{"compound": "gas-phase reaction NiMe2(tmeda) → NiMe2 + tmeda", "system": "tmeda: tetramethylethylenediamine", "method": "CCSD(T)//PBE0-D3(BJ)", "remark": "not checked against measurements; a ground state's spin is unsure; a large T1 diagnostic", "bond-breaking enthalpy at 298 K [kJ mol⁻¹]": 252.6}
{"compound": "gas-phase reaction Be(OtBu)2 → Be(OtBu) + OtBu", "method": "ωB97M(2)//PBE0-D3(BJ)", "remark": "not checked against measurements", "bond-breaking enthalpy at 298 K [kJ mol⁻¹]": 512.6}
{"compound": "gas-phase reaction BF3(OH2) → BF3 + H2O", "method": "PBE0-D3(BJ)", "remark": "this method missed its lab check", "bond-breaking enthalpy at 298 K [kJ mol⁻¹]": 33.0, "entropy of reaction at 298 K and 1 bar [J/(mol K)]": 126}
{"compound": "gas-phase reaction IrCp(CO)(PMe3) → IrCp(PMe3) + CO", "method": "PBE0-D3(BJ)", "remark": "not checked against measurements", "bond-breaking enthalpy at 298 K [kJ mol⁻¹]": 318.3, "entropy of reaction at 298 K and 1 bar [J/(mol K)]": 166}
{"compound": "gas-phase reaction SnH3Et → SnH3 + Et", "method": "ωB97M(2)//PBE0-D3(BJ)", "bond-breaking enthalpy at 298 K [kJ mol⁻¹]": 274.8}
{"compound": "gas-phase reaction YPh3 → YPh2 + Ph", "method": "PBE0-D3(BJ)", "remark": "not checked against measurements", "bond-breaking enthalpy at 298 K [kJ mol⁻¹]": 321.2, "entropy of reaction at 298 K and 1 bar [J/(mol K)]": 178}
{"compound": "gas-phase reaction TiF4(OH2) → TiF4 + H2O", "method": "r²SCAN-D4//PBE0-D3(BJ)", "remark": "not checked against measurements", "bond-breaking enthalpy at 298 K [kJ mol⁻¹]": 49.4}
{"compound": "gas-phase reaction SnH(NMe2)3 → Sn(NMe2)3 + H", "method": "PBE0-D3(BJ)", "bond-breaking enthalpy at 298 K [kJ mol⁻¹]": 263.9, "entropy of reaction at 298 K and 1 bar [J/(mol K)]": 111}
{"compound": "gas-phase reaction TiCl3(NHMe) → TiCl3 + NHMe", "method": "ωB97M(2)//PBE0-D3(BJ)", "remark": "not checked against measurements", "bond-breaking enthalpy at 298 K [kJ mol⁻¹]": 325.2}
{"compound": "gas-phase reaction AlCl2(NMe2) → AlCl2 + NMe2", "method": "ωB97M-V//PBE0-D3(BJ)", "remark": "not checked against measurements", "bond-breaking enthalpy at 298 K [kJ mol⁻¹]": 394.7, "G(products) − G(reactants) at 298 K and 1 bar [kJ mol⁻¹]": 338, "G(products) − G(reactants) at 500 K and 1 bar [kJ mol⁻¹]": 299, "G(products) − G(reactants) at 700 K and 1 bar [kJ mol⁻¹]": 261}
{"compound": "gas-phase reaction W(C2H4)(CO)5 → W(CO)5 + C2H4", "method": "ωB97M-V//PBE0-D3(BJ)", "remark": "this method missed its lab check", "bond-breaking enthalpy at 298 K [kJ mol⁻¹]": 144.3, "G(products) − G(reactants) at 298 K and 1 bar [kJ mol⁻¹]": 97, "G(products) − G(reactants) at 500 K and 1 bar [kJ mol⁻¹]": 64, "G(products) − G(reactants) at 700 K and 1 bar [kJ mol⁻¹]": 32}
{"compound": "gas-phase reaction SiMe4 → SiMe3 + Me", "method": "ωB97M-V//PBE0-D3(BJ)", "bond-breaking enthalpy at 298 K [kJ mol⁻¹]": 395.7, "G(products) − G(reactants) at 298 K and 1 bar [kJ mol⁻¹]": 344, "G(products) − G(reactants) at 500 K and 1 bar [kJ mol⁻¹]": 308, "G(products) − G(reactants) at 700 K and 1 bar [kJ mol⁻¹]": 273}
{"compound": "gas-phase reaction NbF4(OMe) → NbF4 + OMe", "method": "PBE0-D3(BJ)", "remark": "not checked against measurements", "bond-breaking enthalpy at 298 K [kJ mol⁻¹]": 363.2, "entropy of reaction at 298 K and 1 bar [J/(mol K)]": 175}
{"compound": "gas-phase reaction InCl2(OH) → InCl(OH) + Cl", "method": "PBE0-D3(BJ)", "remark": "not checked against measurements", "bond-breaking enthalpy at 298 K [kJ mol⁻¹]": 356.4, "entropy of reaction at 298 K and 1 bar [J/(mol K)]": 131}
{"compound": "gas-phase reaction Ag(hfac)(PH3) → Ag(hfac) + PH3", "system": "hfac: hexafluoroacetylacetonato", "method": "PBE0-D3(BJ)", "remark": "not checked against measurements", "bond-breaking enthalpy at 298 K [kJ mol⁻¹]": 127.0, "entropy of reaction at 298 K and 1 bar [J/(mol K)]": 125}
{"compound": "the gas-phase reaction ZnHBr → ZnBr + H", "method": "r²SCAN-D4//PBE0-D3(BJ)", "bond-breaking enthalpy at 298 K [kJ mol⁻¹]": 323.1}